Simulation summary

Compound  Case  Method  Remark  Result
Ru(0001) clean surface  reaction ZnEt* → Zn* + Et* (further dissociation; following ZnEt2 → ZnEt* + Et*; the grafted Zn is bonded to three Ru of the surface), A = 1.01 nm² per surface cell  rev-vdW-DF2//r²SCAN+rVV10  not checked against measurements  reaction energy -0.06 eV; reaction energy (to the product, at the best site found) -0.24 eV
Mo(NH2)F3* dissociation to Mo(NH2)F2* and F* on the Mo/N termination of β-Mo2N(001)  -  optB88-vdW//rev-vdW-DF2  this method puts whole depositions too far uphill  reaction energy (each species adsorbed separately) 0.42 eV